DFT results

formula & symmetry & functional & average distance from Pb to its 14 nearest neighbors [Å] \\
\hline
Ge2P3PbW6 & Cmm2, orthorhombic & DFT (r2SCAN) & 3.003 \\